DFT (PBE) gives ordered Mg₀.₅Cd₀.₅S [P3m1] a lowest optical phonon frequency at Γ (imaginary shown as negative) of 64.69 cm⁻¹, an average high-frequency dielectric constant of 4.896 and a directionally averaged long-wavelength refractive index of 2.213.
PET-OMat-S (machine-learned potential) gives MgZnHgTe₃ [Imm2] a lowest optical phonon frequency at Γ (imaginary shown as negative) of 28.36 cm⁻¹.
DFT-LDA gives ordered Sn₀.₂₅Si₀.₇₅ [P4̄m2] (keeping the GeSi₃ lattice) a lowest optical phonon frequency at Γ (imaginary shown as negative) of 38.61 cm⁻¹.
DFT (PBE) predicts that ordered Ge₀.₅Sn₀.₅O₂ [P2₁/c] (ε_biax = +1.6% in the (001) plane, all other strains zero) has a lowest optical phonon frequency at Γ (imaginary shown as negative) of 122.5 cm⁻¹.
DFT-LDA predicts that ZnAg₃ [Cmmm] has a lowest optical phonon frequency at Γ (imaginary shown as negative) of 39.00 cm⁻¹.
DFT (PBEsol) gives HfTeF₂ [P4/mmm] (ε_biax = +2% in the (001) plane, all other strains zero) a lowest optical phonon frequency at Γ (imaginary shown as negative) of -63.17 cm⁻¹.
MACE-MPA-0 (machine-learned potential) gives AlPO₄ [I4̄] a lowest optical phonon frequency at Γ (imaginary shown as negative) of 106.5 cm⁻¹.
DFT (PBEsol) gives wolframite-type ScNbO₄ a lowest optical phonon frequency at Γ (imaginary shown as negative) of 137.4 cm⁻¹, an average high-frequency dielectric constant of 5.482 and a directionally averaged long-wavelength refractive index of 2.341.
MACE-MPA-0 (machine-learned potential) gives PdTe2 [P-3m1] a lowest optical phonon frequency at Γ (imaginary shown as negative) of 63.96 cm⁻¹.
PBE+D3 predicts that a nanosheet of AlBSb₂ has a lowest optical phonon frequency at Γ (imaginary shown as negative) of -114.6 cm⁻¹.
DFT (PBE) gives ScGaO₃ [R32] ((0001) biaxial strain, ε = +1.2%) a lowest optical phonon frequency at Γ (imaginary shown as negative) of 154.6 cm⁻¹.
DFT (PBEsol) gives ordered Sn₀.₂₅Ge₀.₇₅ [P3m1] a lowest optical phonon frequency at Γ (imaginary shown as negative) of 35.55 cm⁻¹.
r2SCAN meta-GGA gives LaRhSi₃ [I4mm] (+3.6% shear, axes [100] and [001]) a lowest optical phonon frequency at Γ (imaginary shown as negative) of 126.4 cm⁻¹.
DFT (PBEsol) gives ordered Hf₀.₅Ti₀.₅O₂ [Pmmn] a lowest optical phonon frequency at Γ (imaginary shown as negative) of -145.5 cm⁻¹, an average high-frequency dielectric constant of 6.732 and a directionally averaged long-wavelength refractive index of 2.595. Experimentally, Hf0.5Ti0.5O2 (orthorhombic, Pbcn) has a refractive index of 2.2 (film, at 550 nm, annealed, XPS Hf:Ti 0.38:0.62).
rigid-ion Morse (force field) gives TiSiO₄ [Pmc2₁] a lowest optical phonon frequency at Γ (imaginary shown as negative) of 28.37 cm⁻¹.
r2SCAN meta-GGA predicts that L12 TaIr₃ [Pm3̄m] ((001) biaxial strain, ε = +1.5%) has a lowest optical phonon frequency at Γ (imaginary shown as negative) of 112.0 cm⁻¹.
Buckingham (force field) gives rutile TiO₂ a lowest optical phonon frequency at Γ (imaginary shown as negative) of 144.4 cm⁻¹.
MACE-MPA-0 (machine-learned potential) predicts that TaSi₅C₆ [P3m1] has a lowest optical phonon frequency at Γ (imaginary shown as negative) of 76.25 cm⁻¹.
DFT-LDA predicts that WGe2SiO8 [C2/m] has a lowest optical phonon frequency at Γ (imaginary shown as negative) of 150.9 cm⁻¹.
MACE-MPA-0 (machine-learned potential) predicts that GaBNP [P3m1] (P = 5 GPa) has a lowest optical phonon frequency at Γ (imaginary shown as negative) of 123.1 cm⁻¹.
PET-OMat-S+D3(BJ) (machine-learned potential) predicts that In₃P₂As [P3m1] ((0001) biaxial strain, ε = +1.5%) has a lowest optical phonon frequency at Γ (imaginary shown as negative) of 40.79 cm⁻¹.
PET-OMAD-S (machine-learned potential) gives CsBiF₆ [R3̄] a lowest optical phonon frequency at Γ (imaginary shown as negative) of 41.78 cm⁻¹.
DFT (PBE) gives ordered In₀.₅Ga₀.₅As₀.₅Sb₀.₅ [R3m] (P = 6 GPa) a lowest optical phonon frequency at Γ (imaginary shown as negative) of 33.82 cm⁻¹.
MACE-MPA-0 (machine-learned potential) predicts that In₃PAsSb [P3m1] has a lowest optical phonon frequency at Γ (imaginary shown as negative) of 33.20 cm⁻¹.
Stillinger-Weber (force field) predicts that alpha-GaN ((112̄0) biaxial strain, ε = +1.5%) has a lowest optical phonon frequency at Γ (imaginary shown as negative) of 171.2 cm⁻¹.
PBE+D3(BJ) gives ordered GaTe₀.₅Se₀.₅ [R3m] ((0001) biaxial strain, ε = -1.5%) a lowest optical phonon frequency at Γ (imaginary shown as negative) of 50.03 cm⁻¹.
MACE-MPA-0 (machine-learned potential) predicts that Li₄MgPbO₄ [C2/m] has a lowest optical phonon frequency at Γ (imaginary shown as negative) of -112.2 cm⁻¹.
SevenNet-l3i5 (machine-learned potential) predicts that Al₂Cu [I4/mmm] has a lowest optical phonon frequency at Γ (imaginary shown as negative) of 147.9 cm⁻¹.
MACE-MPA-0 (machine-learned potential) gives Sc₃Y₂N₅ [I4/mmm] a lowest optical phonon frequency at Γ (imaginary shown as negative) of 123.6 cm⁻¹.
PET-OMAD-S (machine-learned potential) gives In6N5P [P3m1] a lowest optical phonon frequency at Γ (imaginary shown as negative) of 35.81 cm⁻¹.
DFT (PBE) gives ordered Mg₀.₂₅Zn₀.₅Hg₀.₂₅Se [Pmm2] ((001) biaxial strain, ε = -0.5%) a lowest optical phonon frequency at Γ (imaginary shown as negative) of 28.54 cm⁻¹.
DFT (PBEsol) predicts that CuAgCl2 [P4/mmm] has a lowest optical phonon frequency at Γ (imaginary shown as negative) of -89.30 cm⁻¹.